Calculated properties

SnTe$_3$ (space group C2/m), (1 0 1) surface plane | r2SCAN+rVV10 | surface formation energy: 0.28 J/m2
Ba$_2$LaFe$_3$O$_8$ (space group P4/mmm) | r2SCAN+U | bulk modulus B$_0$: 140 GPa
Ta12Nb3In3N7 (space group P-31m) | r²SCAN | cell volume per atom: 14.6 Å³/atom
CsYTe$_4$ (space group I4/mcm) | r2SCAN+rVV10 | volumetric mass density: 5.48 g/cc | E$_{hull}$ (compound itself excluded from the hull): -11 meV atom⁻¹ | cohesive energy E$_c$: 3.64 eV/atom